Computed values

| Crystal | Space group | System | Method | Calculated band gap Eg [eV] |
|---|---|---|---|---|
| InGa2N3 | Cmc21 | start: r²SCAN | GW (G₀W₀@r2SCAN) | 2.28 |
| cubic SrPd | Pm-3m, No. 221 | - | DFT (r2SCAN) | 0.00 |
| antiperovskite Li3OBr | Pm-3m | - | DD-RSH-CAM with spin-orbit coupling | 7.65 |
| NaNbS2 | P63/mmc | - | DFT (r2SCAN) | 0.81 |